DFT results

Crystal, Symmetry, Theory, Elastic Debye temperature θD [K]
hexagonal tungsten mononitride, P6₃/mmc, PET-OMat-S (machine-learned potential), 437.4